Ta2GaC MAX phase, (0001) in-plane biaxial strain of +1.2%; r2SCAN; lowest optical phonon at the zone centre (negative if imaginary) 64.10 cm⁻¹
CsKAu2F8 (Imm2, No. 44); HSE06; lowest optical phonon at the zone centre (negative if imaginary) -44.01 cm⁻¹
Ru2Ti2CN (Pm); PET-OMat-S (machine-learned potential); lowest optical phonon at the zone centre (negative if imaginary) 152.1 cm⁻¹
Au3Cu (P4/mmm, No. 123); PBEsol; lowest optical phonon at the zone centre (negative if imaginary) 60.40 cm⁻¹
SrBaAsCl (R3m, No. 160); PBEsol; lowest optical phonon at the zone centre (negative if imaginary) 84.61 cm⁻¹
rutile TiO2, sheared by +1.8% between the [110] and [001] axes; r2SCAN (remark: doubtful: two programs disagree under PBEsol); lowest optical phonon at the zone centre (negative if imaginary) 49.15 cm⁻¹
Ni5Al3 (Cmmm, No. 65), (010) in-plane biaxial strain of +3%; r2SCAN; lowest optical phonon at the zone centre (negative if imaginary) 109.2 cm⁻¹
Al6P2AsSb3 (P3m1, No. 156), (11-20) plane strained biaxially by +3%, remaining dimensions unchanged; PET-OMAD-S (machine-learned potential); lowest optical phonon at the zone centre (negative if imaginary) 36.27 cm⁻¹